formula & space group & system & theory & remark & result \\
\hline
zinc-blende AlAs & F-43m & C on As's site next to interstitial H, charge 0, C3v symmetry, local vibrational mode: the 7th highest of 9, in a phonon gap & DFT (r2SCAN) & its lab check passed, but had no case like this & change in harmonic wavenumber when the defect's carbon-12 atom is replaced by carbon-13 -2.5 cm^-1 \\
wurtzite gallium nitride & - & (B_Ga–F_i) defect complex, charge 0, C1 but nearly Cs symmetry, local vibrational mode: the 3rd highest of 7 & DFT (r2SCAN) & may lie within the host's longitudinal optical band & Δω_harm (¹¹B→¹⁰B at defect B) 15.9 cm^-1; harmonic ¹⁴N → ¹⁵N isotope shift for an N atom 1.63 Å from the defect B atom -6.4 cm^-1 \\